{"formula": "AgNi2Al", "sg": "F-43m", "xc": "EAM (force field)", "cell volume per atom [Å³ per atom]": 14}